Crystal & Symmetry & Functional & Remark & E_form [eV atom⁻¹] \\
\hline
C2CuN2S2 & P-1 & HSE06 & doubtful: it includes the strain energy of another functional's geometry & 0.3 \\